α-cristobalite SiO2(101) with 4.9 Q³ silanols/nm², C atom (in C3H7AlO; bonded to H, O and 2 C) of the adsorbed product of the step O-AlMe(OiPr)* + H → O-Al(OiPr)* + CH4 (earlier: AlMe2(OiPr) monomer binds at O-H and loses Me as CH4), adsorption density 0.61 nm⁻² by PBEsol ΔSCF on r²SCAN+rVV10 geometries (remark: not checked against measurements; the product may have lower forms) → C 1s core-level shift with respect to C bound to H, O and 2 C in gas-phase dimethylaluminum isopropoxide -0.16 eV
diamond (C), nitrogen interstitial (N_{i}), charge -1, atom: C with 1 N at 1.27 Å and 2 C at 1.40 Å, 1.3 Å from the defect by r²SCAN ΔSCF (remark: such values missed their lab check) → C 1s core-level shift (CLS) referenced to the ideal bulk crystal -5.37 eV, C 1s BE shift due to initial-state effects, relative to the perfect lattice -5.13 eV, final-state contribution to the C 1s core-level shift relative to the perfect crystal -0.24 eV
p(2×1)-O/Mo(110) (0.5 ML, threefold hollow), C atom (bonded to 3 H and Al, and to Mo of the surface) of intact adsorbed AlMe3, adsorption density 0.89 nm⁻² by RPBE ΔSCF on r²SCAN+rVV10 geometries (remark: not checked against measurements; at best metastable, as a reacted form is lower) → ΔBE(C 1s) vs. C bonded to 3 H and Al in AlMe3(g) (adsorbate-free surface work function added) -1.12 eV
bare Ru(0001), C atom (bonded to 2 H and 2 C) of intact adsorbed EtCOOH, coverage 0.99 per nm² by r²SCAN ΔSCF on r²SCAN+rVV10 geometries (remark: not checked against measurements; the hole is probably overscreened in this small cell; a charge-transfer final state, so the main line may lie higher) → core-level C 1s binding-energy shift (relative to C bonded to 2 H and 2 C in gaseous EtCOOH, after adding the adsorbate-free surface's work function) -0.49 eV, final-state (screening) part of the C 1s shift (relative to C bonded to 2 H and 2 C in gaseous EtCOOH, after adding the adsorbate-free surface's work function) -1.67 eV
adsorbate-free Ir (111) facet, C atom (in C8H13Pt; bonded to H and 2 C, and to Ir of the surface; one of 2 alike) of the adsorbed product of the step Pt(MeCp)Me3 → Pt(MeCp)Me2* + Me*, adsorption density 0.98 nm⁻² by r²SCAN ΔSCF on r²SCAN+rVV10 geometries (remark: not checked against measurements; the product may have lower forms) → core-level C 1s binding-energy shift (relative to C bonded to H, 2 C and Pt in gaseous Pt(MeCp)Me3, 1.43, 1.43 and 2.33 Å from its heavy neighbours, after adding the adsorbate-free surface's work function) -0.76 eV, initial-state part of the C 1s shift (relative to C bonded to H, 2 C and Pt in gaseous Pt(MeCp)Me3, 1.43, 1.43 and 2.33 Å from its heavy neighbours, after adding the adsorbate-free surface's work function) 1.51 eV, final-state (screening) part of the C 1s shift (relative to C bonded to H, 2 C and Pt in gaseous Pt(MeCp)Me3, 1.43, 1.43 and 2.33 Å from its heavy neighbours, after adding the adsorbate-free surface's work function) -2.27 eV
Si(100)-(2×1) with every dimer capped by one OH and one H, the OH groups aligned on one side of the row, C atom (in CO2; bonded to 2 O, and to Si of the surface) of reacted CO2 (inserted into a surface Si-Si bond), adsorption density 0.85 nm⁻² by PBEsol ΔSCF on r²SCAN+rVV10 geometries (remark: not checked against measurements; other products may be lower; less sure, as electrons probably drifted into a level that the hole pulls down) → carbon 1s core-electron binding energy shift (ΔCEBE) from C bonded to 2 O in gaseous CO2 -5.53 eV
β-Si3N4(0001) with 6.0 NH2 and 6.0 NH per nm², C atom (in C2H7GaN; bonded to 2 H, C and Ga) of the adsorbed product of the step N-GaEt2* + NH3 → N-GaEt(NH2)* + C2H6 (earlier: GaEt3 binds at N-H and loses Et as C2H6), coverage 0.67 per nm² by HSE06 ΔSCF on r²SCAN+rVV10 geometries (remark: not checked against measurements; the product may have lower forms) → core-level C 1s binding-energy shift (relative to C bonded to 2 H, C and Ga in gaseous GaEt3) -1.55 eV
model 2 of the polar SiO2/4H-SiC interfaces, C atom (bonded to 1 C at 1.69 Å and 3 Si at 1.90 to 1.91 Å; 0.0 Å from the defect's centre; at the interface at the Si face (0001) of 4H-SiC) at a C dangling bond (backed by three Si, a C adatom over a second-layer C) (charge +1; at the interface at the Si face (0001) of 4H-SiC) in a stack by HSE06 ΔSCF (remark: atoms' shifts narrowly missed their lab check; one small model of the interface) → C 1s binding energy shift with respect to the average in the interior of defect-free 4H-SiC 2.24 eV
bare RuAl (110) substrate, C atom (bonded to O, and to Ru of the surface) of intact adsorbed CO, adsorption density 1.00 nm⁻² by PBEsol ΔSCF on r²SCAN+rVV10 geometries (remark: not checked against measurements) → C 1s core-level shift (CLS) from C bound to O in gas-phase CO after conversion to the vacuum scale by adding the adsorbate-free surface's work function -5.90 eV
4H-SiC(0001)/Al2O3 interface structure, C atom (bonded to 3 Si at 1.86 to 1.90 Å and 1 Al at 1.99 Å; 0.8 Å into the 4H-SiC from the interface at the C face (000-1) of 4H-SiC) in a stack by PBEsol ΔSCF on HSE06 geometries (remark: atoms' shifts narrowly missed their lab check; one small model of the interface) → C 1s binding energy shift relative to the average inside the 4H-SiC 0.01 eV, initial-state C 1s binding-energy shift, referenced to the average in the 4H-SiC interior -0.05 eV, final-state term of ΔE_B(C 1s) relative to the mean line inside the 4H-SiC layer 0.06 eV
TiN(111) slab capped by a complete O plane in place of the next N plane, with one O–H bond per three capping O atoms, C atom (in C7H18NSi, which has no bond to the surface; bonded to 2 H, N and C; one of 2 alike) of reacted trimethyl(pyrrolidino)silane (turned into C7H18NSi (with H from the slab, with no bond to the surface)), adsorption density 1.08 nm⁻² by PBEsol ΔSCF on r²SCAN+rVV10 geometries (remark: not checked against measurements; an idealized termination; other products may be lower; the hole is probably overscreened in this small cell; a charge-transfer final state, so the main line may lie higher) → core-level C 1s binding-energy shift (relative to C bonded to 2 H, N and C in gaseous SiMe3(NC4H8), after adding the adsorbate-free surface's work function) -0.04 eV
adsorbate-free W (110) facet, C atom (bonded to 3 H and Si; one of 5 alike) of intact adsorbed SiMe3(NHSiMe3), adsorption density 0.88 nm⁻² by RPBE ΔSCF on r²SCAN+rVV10 geometries (remark: not checked against measurements; at best metastable, as a reacted form is lower; the hole is probably overscreened in this small cell; a charge-transfer final state, so the main line may lie higher) → core-level C 1s binding-energy shift (relative to C bonded to 3 H and Si in gaseous SiMe3(NHSiMe3), after adding the adsorbate-free surface's work function) 0.14 eV
bare Al(111), C atom (bonded to 3 H and C) of intact adsorbed EtSH, coverage 0.91 per nm² by r²SCAN ΔSCF on r²SCAN+rVV10 geometries (remark: not checked against measurements; the hole is probably overscreened in this small cell) → core-level C 1s binding-energy shift (relative to C bonded to 3 H and C in gaseous EtSH, after adding the adsorbate-free surface's work function) -1.07 eV, final-state (screening) part of the C 1s shift (relative to C bonded to 3 H and C in gaseous EtSH, after adding the adsorbate-free surface's work function) -1.92 eV
adsorbate-free Cu (111) facet, C atom (bonded to 3 H and C) of intact adsorbed EtCOOH, adsorption density 1.14 nm⁻² by PBEsol ΔSCF on r²SCAN+rVV10 geometries (remark: not checked against measurements; the hole is probably overscreened in this small cell; a charge-transfer final state, so the main line may lie higher) → ΔE_B(C 1s) relative to C bonded to 3 H and C in C2H5COOH(g), after adding the adsorbate-free surface's work function Φ -0.20 eV
bare NiAl (110) substrate, C atom (in a molecule with no bond to the surface; bonded to 3 H and C; one of 2 alike) of intact adsorbed Ru(EtCp)2, adsorption density 1.08 nm⁻² by RPBE ΔSCF on r²SCAN+rVV10 geometries (remark: not checked against measurements; the hole is probably overscreened in this small cell) → core-level C 1s binding-energy shift (relative to C bonded to 3 H and C in gaseous Ru(EtCp)2, after adding the adsorbate-free surface's work function) -0.96 eV
bare alpha-Al2O3 (0001), C atom (in C3H9OSi; bonded to 3 H and O) of reacted SiMe3(OMe) (split into C3H9OSi (on Al and O) and CH3 (on Al)), adsorption density 0.73 nm⁻² by PBEsol ΔSCF on r²SCAN+rVV10 geometries (remark: not checked against measurements; other products may be lower) → core-level C 1s binding-energy shift (relative to C bonded to 3 H and O in gaseous SiMe3(OMe)) 0.06 eV
hydroxylated monoclinic HfO2(-111), with 2.3 terminal OH and 2.3 bridging OH per nm², C atom (bonded to 3 H and Al) of intact adsorbed AlMe2(OiPr), coverage 0.76 per nm² by HSE06 ΔSCF on r²SCAN+rVV10 geometries (remark: not checked against measurements) → shift in C 1s binding energy from that of C bonded to 3 H and Al in dimethylaluminum isopropoxide (DMAI) vapor -1.70 eV
bare CoSi2(111), ending in a Si-Co-Si trilayer, C atom (in CH3AlCl; bonded to 3 H and Al) of reacted AlMe2Cl (split into CH3AlCl (on Co and Si) and CH3 (on Si)), coverage 0.91 per nm² by PBEsol ΔSCF on r²SCAN+rVV10 geometries (remark: not checked against measurements; other products may be lower) → ΔBE(C 1s) vs. C bonded to 3 H and Al in AlMe2Cl(g) (adsorbate-free surface work function added) -1.31 eV
adsorbate-free Rh (111) facet, C atom (in C2H5S; bonded to 2 H, C and S) of reacted EtSH (split into C2H5S (on Rh) and H (on Rh)), adsorption density 1.01 nm⁻² by RPBE ΔSCF on r²SCAN+rVV10 geometries (remark: not checked against measurements; other products may be lower) → core-level C 1s binding-energy shift (relative to C bonded to 2 H, C and S in gaseous EtSH, after adding the adsorbate-free surface's work function) -1.60 eV
bare GaN (10-10) substrate, C atom (in C2H5O; bonded to 2 H, O and C) of reacted EtOH (split into C2H5O (on Ga) and H (on N)), adsorption density 1.01 nm⁻² by r²SCAN ΔSCF on r²SCAN+rVV10 geometries (remark: not checked against measurements; other products may be lower) → core-level C 1s binding-energy shift (relative to C bonded to 2 H, O and C in gaseous EtOH) -1.80 eV, initial-state part of the C 1s shift (relative to C bonded to 2 H, O and C in gaseous EtOH) -0.14 eV, final-state (screening) part of the C 1s shift (relative to C bonded to 2 H, O and C in gaseous EtOH) -1.66 eV
(001)-oriented anatase TiO2 after surface hydroxylation (4.7 × 10¹⁴ terminal OH groups/cm²), C atom (in C6H18N3Ti; bonded to 3 H and N; one of 6 alike) of the adsorbed product of the step O-H* + Ti(NMe2)4 → O-Ti(NMe2)3* + HNMe2, adsorption density 0.78 nm⁻² by PBEsol ΔSCF on r²SCAN+rVV10 geometries (remark: not checked against measurements; the real surface's full reconstruction is left out; the product may have lower forms) → C 1s XPS chemical shift vs. C bonded to 3 H and N in gas-phase Ti[N(CH3)2]4 -0.25 eV
hydroxylated (-111) surface of monoclinic ZrO2 with 4.5 bridging OH groups per nm², C atom (in C6H18N3O3Zr; bonded to 3 H and N; one of 5 alike) of the adsorbed product of the step O-Zr(NMe2)3* + O3 → O-Zr(NMe2)2(NMeCH2-OOOH)* (earlier: Zr(NMe2)4 binds at O-H and loses NMe2 as HNMe2), adsorption density 0.75 nm⁻² by PBEsol ΔSCF on r²SCAN+rVV10 geometries (remark: not checked against measurements; the product may have lower forms) → core-level shift (CLS) of C 1s relative to C with 3 H and one N as bonded neighbours in the isolated Zr(NMe2)4 molecule -0.52 eV
non-crystalline InGaZnO4 carrying 6.9 OH per nm² of surface, C atom (bonded to 3 F and C; one of 2 alike) of intact adsorbed hexafluoroacetylacetone (enol), adsorption density 0.86 nm⁻² by PBEsol ΔSCF on r²SCAN+rVV10 geometries (remark: not checked against measurements; one small patch, and a learned potential made the glass; the surface is metastable, as it has a lower form; at best metastable, as a reacted form is lower; a bond of the surface opens) → chemical shift of the carbon 1s binding energy relative to carbon bound to 3 F and C in Hhfac vapour, with its heavy neighbours 1.32, 1.34, 1.35 and 1.54 Å away -1.55 eV
bare TiSi2 (001) substrate (C54 phase), C atom (in CH3; bonded to 3 H, and to Si and Ti of the surface) of reacted GaMe3 (split into C2H6Ga (on Si and Ti) and CH3 (on Si and Ti)), adsorption density 0.64 nm⁻² by PBEsol ΔSCF on r²SCAN+rVV10 geometries (remark: not checked against measurements; the thin slab distorts; the surface is metastable, as it has a lower form; other products may be lower) → C 1s CLS (ref.: C bonded to 3 H and Ga in GaMe3 gas, WF of adsorbate-free surface added) -1.39 eV
bare NiSi(010), in the setting Pnma, whose b is the shortest axis, C atom (in C3NiO3; bonded to O and Ni; one of 2 alike) of reacted Ni(CO)4 (split into C3NiO3 (on Ni and Si) and CO (on Ni)), coverage 0.89 per nm² by r²SCAN ΔSCF on r²SCAN+rVV10 geometries (remark: not checked against measurements; the thin slab distorts; the surface is metastable, as it has a lower form; other products may be lower) → XPS chemical shift of C 1s vs. C bonded to O and Ni in the free Ni(CO)4 molecule, corrected by adding the adsorbate-free surface's work function -3.06 eV, initial-state part of the C 1s shift (relative to C bonded to O and Ni in gaseous Ni(CO)4, after adding the adsorbate-free surface's work function) -0.04 eV, final-state (screening) part of the C 1s shift (relative to C bonded to O and Ni in gaseous Ni(CO)4, after adding the adsorbate-free surface's work function) -3.02 eV